GdPd2Al3 in No. 191 was studied in PBEsol+SOC, where its magnetic moment per atom equals 1.17 μB per atom.
SrCuSBr in No. 129 was studied in OFR2 (remark: doubtful), where its mh* (harmonic average over directions) equals 1.077 m_0.
Within r²SCAN, Cu13Co2 in C2/m is found to have a ρ_calc of 9.091 g/cm³, a mean nearest-neighbour distance of 2.526 Å, a unit-cell edge length a of 10.73 Å, a b-axis lattice constant of 3.595 Å, a c of 9.116 Å and a ∠(a, c) of the conventional cell of 101.3 °.
kyanite (Al2SiO5) (+1.5% [010] uniaxial strain) was studied in G0W0+BSE, where its index of refraction at 589 nm (excitons included) equals 1.695. As measured, unstrained Al2SiO5 (kyanite, P-1) has a refractive index of 1.72 (at 589 nm).
A sheet of ScGeBiTe4 was studied in GW (G0W0@PBEsol) (remark: doubtful: the step to a band edge, which was taken from another method's bands, may not hold here), where its calculated direct band gap equals 1.424 eV.
GdHfN2 in No. 166 was studied in r²SCAN, where its calculated E_gap equals 0.00 eV.
Ti2Ge3 in No. 12 was studied in PBEsol, where its calculated E_gap equals 0.00 eV.
Co2InAg3Cu4 in No. 38 was studied in r²SCAN, where its magnetic moment per atom equals 0.36 μB per atom.